At the r2SCAN+rVV10 level, NbTa2MnS8 (Pmm2, no. 25) shows a mean Bader charge (Mn) of 1.11 e, a mean Bader charge (Ta) of 1.90 e, a mean Bader charge (Nb) of 1.69 e and a mean Bader charge (S) of -0.83 e.
According to r2SCAN, TiIr2Al8 (Immm) has a mean Bader charge (Ti) of 0.77 e, a mean Bader charge (Ir) of -4.90 e and a mean Bader charge (Al) of 1.13 e.
At the r2SCAN level, NbV5Mn6 (Cmmm) shows a mean Bader charge (Nb) of 0.45 e, a mean Bader charge (V) of 0.61 e and a mean Bader charge (Mn) of -0.58 e.
At the r2SCAN+rVV10 level, C13H17NO3 (P-1, no. 2) shows a mean Bader charge (C) of 0.22 e, a mean Bader charge (H) of 0.11 e, a mean Bader charge (O) of -1.22 e and a mean Bader charge (N) of -1.17 e.
According to r2SCAN+U, MnBiCaO5 (P21/c, no. 14) has a mean Bader charge (Ca) of 1.64 e, a mean Bader charge (Bi) of 1.96 e, a mean Bader charge (Mn) of 1.99 e and a mean Bader charge (O) of -1.12 e.
At the r2SCAN level, MgRh3In2 (Cmmm) shows a mean Bader charge (Mg) of 1.60 e, a mean Bader charge (Rh) of -0.96 e and a mean Bader charge (In) of 0.63 e.
At the r2SCAN+U level, PuCrSr2O6 (P-1, no. 2) shows a mean Bader charge (Sr) of 1.62 e, a mean Bader charge (Cr) of 1.90 e, a mean Bader charge (Pu) of 2.50 e and a mean Bader charge (O) of -1.27 e.
According to r2SCAN, V10Si6B (P-31m, no. 162) has a mean Bader charge (V) of 0.90 e, a mean Bader charge (Si) of -1.26 e and a mean Bader charge (B) of -1.47 e.
At the r2SCAN+rVV10 level, Ni2Ba2Si (R-3m, no. 166) shows a mean Bader charge (Ba) of 0.74 e, a mean Bader charge (Ni) of -0.57 e and a mean Bader charge (Si) of -0.22 e.
At the r2SCAN level, PaCsTeO6 (Imma, no. 74) shows a mean Bader charge (Cs) of 0.92 e, a mean Bader charge (Pa) of 3.03 e, a mean Bader charge (Te) of 3.50 e and a mean Bader charge (O) of -1.24 e.
At the r2SCAN+rVV10 level, FeRb4Se4 (P42/nmc, no. 137) shows a mean Bader charge (Rb) of 0.79 e, a mean Bader charge (Fe) of 0.97 e and a mean Bader charge (Se) of -1.04 e.
According to r2SCAN, MgSr2H6 (P-3m1, no. 164) has a mean Bader charge (Sr) of 1.49 e, a mean Bader charge (Mg) of 1.65 e and a mean Bader charge (H) of -0.77 e.